[DFT (r2SCAN)] FeAl6Ge2 (P-62m, hexagonal): field gradient Vzz (Fe) = 7.87 ×10²¹ V/m², field gradient's asymmetry (Fe) = 0.03, field gradient Vzz (Ge) = 3.53 ×10²¹ V/m², field gradient's asymmetry (Ge) = 0.04, quadrupole coupling size (Ge) = 16.7 MHz, highest NQR line (Ge) = 2.79 MHz
[DFT (r2SCAN)] EuGa2 (P6/mmm, hexagonal): electrons per atom (filled shells, Eu 5d) = 1.5, band centre from the Fermi level (filled shells, Eu 5d) = -2.47 eV, electrons per atom (filled shells, Eu 4f) = 6.8, band centre from the Fermi level (filled shells, Eu 4f) = -0.28 eV, electrons per atom (filled shells, Ga 4s) = 1.0, band centre from the Fermi level (filled shells, Ga 4s) = -6.60 eV
[r²SCAN+rVV10] Tl5PaSe5 (C2/m, monoclinic): field gradient Vzz (Pa) = 34.8 ×10²¹ V/m², field gradient's asymmetry (Pa) = 0.25
[DFT (r2SCAN)] Mg4MnPt5 (P4/mmm, tetragonal): theoretical band gap = 0.00 eV
[r²SCAN+rVV10] SrPrCuSe3 (Pnma, orthorhombic): electrons per atom (filled shells, Pr 5d) = 2.0, electrons per atom (filled shells, Cu 3d) = 9.8, band centre from the valence band top (filled shells, Cu 3d) = -1.76 eV, electrons per atom (filled shells, Se 4p) = 4.9, band centre from the valence band top (filled shells, Se 4p) = -2.57 eV
[r²SCAN+rVV10] C30H28N2O14Zn3 (P-1, triclinic): gap slope with pressure = -66.1 meV/GPa, theoretical gap slope with log volume = 1.16 eV, theoretical least direct gap slope with log volume = 1.18 eV, hydrostatic bulk modulus = 17.5 GPa
[DFT (r2SCAN)] La2ScPd3Ga4 (P-4m2, tetragonal): formation energy = -0.80 eV/atom
[DFT (r2SCAN)] W2B3 (Imm2, orthorhombic): wavelength (dip in reflectance) = 450 nm, reflectance (dip in reflectance) = 42 %